Compound & Theory & Remark & Calculated Tauc gap [eV] & Refractive index at 633 nm \\
\hline
melt-quenched amorphous Hf$_{0.74}$Ta$_{0.14}$Ti$_{0.12}$O$_{2.07}$ & r2SCAN with HSE06's shift & a learned potential made the glass & 4.58 & 2.121 \\